{"compound": "bare Ag(111)", "system": "ordered monolayer of the carboxylic acid C13H23F3O2 (R-COOH → RCOO* + ½ H2, R = 12,12,12-trifluorododecyl)", "method": "r2SCAN+rVV10 on rev-vdW-DF2 geometries", "remark": "not checked against measurements; a small difference, which magnifies errors", "reaction energy ΔEr per molecule inserted into the monolayer (from 3.47 to 3.97 molecules/nm², negative if downhill) [eV]": -1.6, "reaction energy ΔEr per molecule inserted into the monolayer (from 3.97 to 4.63 molecules/nm², negative if downhill) [eV]": -1.5}
{"compound": "hafnium silicate", "space_group": "I41/amd", "system": "Ni(i)", "method": "DD-RSH-CAM", "remark": "a lower state may be missing; a further charge may be stable; this method missed its lab check", "most positive stable charge [e]": 3}
{"compound": "the reactant complex of the gas-phase protolysis Ni(acac)2 + (CH3)3CNH2 → Ni((CH3)3CNH)(acac) + Hacac", "system": "triplet; Hacac: acetylacetone (enol), acac: acetylacetonate", "method": "r2SCAN-D4//ωB97X-D3(BJ) (ωB97X-V for some structures)", "remark": "not checked against measurements; a ground state's spin is unsure", "298 K enthalpy referenced to the isolated reactants [kJ mol⁻¹]": -93.6}
{"compound": "bare Al(111)", "system": "reaction B2H6 → H* + B2H5* (dissociative adsorption), 1.10 nm² cell", "method": "r2SCAN+rVV10", "remark": "this method missed its lab check on barriers", "activation barrier from the adsorbed state [eV]": 1.10, "energy of the transition state above the separated reactants [eV]": 0.90, "reverse barrier [eV]": 0.30, "ΔE‡_overall, largest rise from any state to a subsequent one [eV]": 1.10}
{"compound": "bare AlAs(110)", "system": "reaction PH2C(CH3)3(g) → PHC(CH3)3* + H* (dissociative adsorption; PHC(CH3)3 goes to the Al atom and H to the As atom) at two bonded surface atoms (bare Al and bare As), periodic cell with a 1.36 nm² cross section", "method": "HSE06-D3(BJ)//r2SCAN+rVV10", "remark": "r2SCAN+rVV10 missed its lab check on barriers", "Ea (from the adsorbed state) [eV]": 1.54, "ΔETS (vs. separated reactants) [eV]": -0.06, "reverse barrier [eV]": 0.66}
{"compound": "monoclinic ZrO2", "space_group": "P21/c", "system": "Ca on Zr's site, charge -1, spin 1/2, about C1 symmetry, nucleus: Zr with 7 O at 2.04 to 2.24 Å, 2.12 Å from the atom with the most spin", "method": "DD-PBE0 on HSE06 geometries", "remark": "this charge is never the stable one", "⁹¹Zr quadrupole coupling constant CQ [MHz]": -10.2, "spin density integrated over the atom's Voronoi cell [electrons]": -0.016}
{"compound": "clean Ir(111)", "system": "surface Ir atom (bonded to 9 Ir, and to W of the adsorbate; 0.1 Å above the adsorbate-free surface's top heavy atom) beside the adsorbed product of the step WCl5 → WCl4* + Cl*, adsorbed at an areal density of 0.98/nm²", "method": "r2SCAN+rVV10", "remark": "the product may have lower forms", "lower end of the Ir–Ir bond-length range [Å]": 2.68, "maximum Ir–Ir bond length [Å]": 2.82, "Ir–W(ads) bond length [Å]": 2.34}
{"compound": "the reactant complex of the gas-phase oxidative addition Ru(acac)2(CO) + HI → RuH(acac)2I(CO)", "system": "singlet; acac: acetylacetonate", "method": "ωB97M-V//ωB97X-D3(BJ)", "remark": "not checked against measurements", "298 K enthalpy referenced to the isolated reactants [kJ mol⁻¹]": -53.7}
{"compound": "IGZO", "space_group": "P2/m", "system": "Hf(In)-F(i) pair, cation-ordered model, 6-fold O-coordinated In site, mean neighbour distance 2.19 Å, spin moment 1 μB at charge +1 and 0 μB at charge 0, higher-energy local minimum at charge +1", "method": "HISS", "remark": "one vibration describes it poorly; such barriers missed their lab check, and real ones can be far lower", "classical barrier to electron trapping by the defect in charge state +1, from configuration-coordinate curves [eV]": 0.08, "ΔEb for e⁻ capture (Marcus), initial charge state +1 [eV]": 0.17, "classical barrier for hole capture at charge state 0 (configuration-coordinate diagram) [eV]": 0.05, "ΔEb for h⁺ capture (Marcus), initial charge state 0 [eV]": 0.10}
{"compound": "antimonselite (antimony selenide)", "system": "Gd(Sb), 4c site, 6-fold coordinated by selenium, average site–Se distance 2.95 Å", "method": "hybrid DFT (HSE06)", "most positive stable charge [e]": 2}
{"compound": "amorphous indium gallium zinc oxide with an atomic ratio of In:Ga:Zn = 1:1:2", "system": "O atom (bonded to 1 In, 1 Ga and 1 Zn; 3.41 Å from the defect) at interstitial H (charge -1; as H on metal; nearest metals Zn at 1.6 Å, Ga at 1.7 Å, Ga at 3.5 Å, In at 3.5 Å and In at 3.6 Å)", "method": "HSE06 on r2SCAN geometries", "remark": "such values missed their lab check; a learned potential made the glass; usually not the lowest form at this charge", "¹⁷O quadrupole coupling constant (C_Q) [MHz]": 5.13}
{"compound": "clean Pt(111)", "system": "ordered monolayer of C6H6O (R-OH → RO* + ½ H2, R = phenyl), coverage 5 molecules nm⁻², 2 per surface cell", "method": "optB88-vdW on rev-vdW-DF2 geometries", "remark": "not checked against measurements; noisy by about 0.05 eV", "substrate work function before coating [eV]": 6.00}
{"compound": "4H-SiC(11-20) with an adlayer of H", "system": "reaction Al(CH3)3(g) + H* → Al(CH3)2* + CH4(g) (exchange with a surface group; the two bonds swap partners) at a surface Si atom, periodic cell with a 1.07 nm² cross section", "method": "RPBE//r2SCAN+rVV10", "remark": "not checked against measurements", "binding energy of the reactant to the surface (negative if bound) [eV]": 0.19, "final-state energy with the by-product desorbed, referenced to the isolated reactants [eV]": 0.25, "reaction energy from isolated reactants to adsorbed products (before desorption) [eV]": 0.40, "energy of desorption of the volatile reaction product [eV]": -0.14}
{"compound": "a-GaZnO (Ga:Zn = 2:1)", "system": "O atom (bonded to 2 Ga and 1 Zn; 3.93 Å from the defect) at interstitial H (charge +1; as a hydroxyl; nearest metals Ga at 2.2 Å, Ga at 2.4 Å, Ga at 2.6 Å, Ga at 3.1 Å and Zn at 3.3 Å)", "method": "HSE06 on r2SCAN geometries", "remark": "such values missed their lab check; a learned potential made the glass", "¹⁷O quadrupole coupling constant (C_Q) [MHz]": 5.45}
{"compound": "loss of one Cl atom from adsorbed AlClI2 to the surface, forming AlI2* and Cl*, on Al-terminated Ni2Al3(10-11)", "method": "optB88-vdW//rev-vdW-DF2", "remark": "the same calculation in rev-vdW-DF2 missed its lab check", "transition-state energy relative to the adsorbed reactant [eV]": 0.42, "transition-state energy relative to the gas-phase reactant [eV]": -2.52}
{"compound": "a shorted capacitor of wurtzite Zn0.67Mg0.33O (0001) between Ti-ended TiB2(0001) electrodes", "system": "8 cation planes thick, ordered alloy with zigzag chains of the rarer cation, AlB2-type TiB2 strained to fit the film, single domain", "method": "PBEsol on r2SCAN+rVV10 geometries", "remark": "not checked against measurements; the electrode is strained by up to 7.3%; an interface reacted; carriers spilled into the film in r2SCAN+rVV10, so barriers and fields reflect a pinned band edge, not the interface", "internal electric field along the film normal (positive along the polarization) [MV/cm]": 7.5}